DFT results

Compound, Space group, Case, Functional, Remark, Result
amorphous HfSiO4, -, "reaction Si-O + HBr → Si-Br + H-O of one molecule with one Si-O bond, at one 1.6 Å bond picked for a low transition state and for a low product, with the attacked Si bonded to 4 O, and the leaving O to 2 Si at an angle of 130° to the bond", r2SCAN+rVV10, a learned potential made the glass; other bonds change too; the highest of 2 saddles; the attacked bond doesn't fully break; a higher saddle may lie on the way, transition-state ΔZPE with respect to the free molecule and the bare glass 0.03 eV
Pt2Al3, P-3m1, "unsupported 2.08-nm-thick nanosheet with (0001) faces, made, 20-atomic-layer slab, both surfaces Al-terminated, unrelaxed spacing of 0.97 Å to the subsurface Pt layer, T = 300 K, transport along [11-20]", PBEsol + non-self-consistent spin-orbit coupling on rescaled r2SCAN geometries, not checked against measurements, width-normalized ballistic conductance at ΔEF = -0.2 eV 14.0 G₀/nm; width-normalized ballistic conductance at ΔEF = -0.1 eV 13.3 G₀/nm; width-normalized ballistic conductance at ΔEF = +0.1 eV 11.6 G₀/nm; width-normalized ballistic conductance at ΔEF = +0.2 eV 11.1 G₀/nm
"SH/H-terminated Ge(100)-(2×1) (one of each per dimer, all SH on the same side of the dimer row)", -, "C atom (in C2H5Zn; bonded to 3 H and C) of the adsorbed product of the step S-H* + ZnEt2 → S-ZnEt* + C2H6, θ = 0.78 nm⁻²", HSE06 ΔSCF on r2SCAN+rVV10 geometries, not checked against measurements; the product may have lower forms, C 1s chemical shift with respect to C bonded to 3 H and C in diethylzinc vapor -1.04 eV
"the second intermediate in the aqueous cleavage of the Si-Si bond of SiH2-Si on an edge of a ten-atom cage cut from silicon and capped with H, as on a (100) face (a cluster model of silicon) by F⁻ with NH4⁺", -, "3 further explicit waters, etchant at 1 mol/L, its parts already together, associative path; at this point: with the bond broken and a new group on the center", B3LYP-D4/C-PCM, -, interatomic distance r(Si-Si) for the bond to the departing group 3.540 angstrom; new Si–F bond length 1.660 angstrom; angle between the newly formed bond and the leaving-group bond 163 deg
Ga2O3 (amorphous), -, "H atom (neighbours Ga at 1.64 Å (which has 5 O), Ga at 2.02 Å (5 O); nearest O at 2.30 and 2.35 Å) at interstitial H (charge -1; as H on metal; nearest metals Ga at 1.6 Å, Ga at 2.0 Å, Ga at 2.7 Å, Ga at 2.9 Å and Ga at 2.9 Å)", LAK on r2SCAN geometries, "such values missed their lab check, which had only other elements; a learned potential made the glass; usually not the lowest form at this charge", ²H QCC (C_Q) 0.051 MHz; EFG asymmetry parameter η 0.34
c-Si, -, "aluminum–chromium complex (Al_Si–Cr_i), charge 0, C3v symmetry, atom: the defect's Al, with 4 Si and 1 Cr as neighbours", RPBE at r2SCAN's lattice, -, highest single-atom vibrational wavenumber in a 64-site cell with one k-point and all other atoms frozen 434 1/cm
amorphous In-Zn oxide (In:Zn = 5:1), -, "O atom (neighbours Zn at 2.05 Å (which has 5 O), In at 2.14 Å (5 O), In at 2.17 Å (6 O), In at 2.17 Å (5 O); 3.39 Å from the defect) at an O vacancy (charge +2; the missing O was bonded to 3 In and 1 Zn; nearest metals Zn at 1.3 Å, In at 2.3 Å, In at 2.4 Å, In at 2.9 Å and Zn at 3.2 Å), 1 eV broadening, energy scale calibrated to ZnO's measured peak", LAK with a full core hole on r2SCAN geometries, such values missed their lab check; a learned potential made the glass; includes a lasting rearrangement of the glass, "E_onset (O K-edge, σ = 0.25 Mb) 531.52 eV; normalized first moment of the O K-edge XAS spectrum over 528–548 eV 538.21 eV; position of the 1st of 3 absorption peaks at the O K edge 533.3 eV; O K-edge absorption peak energy (2nd of 3 peaks) 535.5 eV; E_peak (O K-edge absorption, peak 3 of 3) 540.3 eV"
a-InGaZnO (In:Ga:Zn = 1:4:1), -, "Ga atom (bonded to 4 O; 3.97 Å from the defect) at an O vacancy with one H 3.1 Å away (charge -1; as H on metal; the missing O was bonded to 3 Ga; the metals nearest to the vacant site are Ga at 1.6 Å, Ga at 2.3 Å, Ga at 2.6 Å, Ga at 3.0 Å and Zn at 3.2 Å)", HSE06 on r2SCAN geometries, "such values missed their lab check; a learned potential made the glass; it may ionize in a larger cell; metals trap two of the electrons, and in HSE06 such forms are almost never as stable as charge +1; includes a lasting rearrangement of the glass", ⁷¹Ga C_Q -15.1 MHz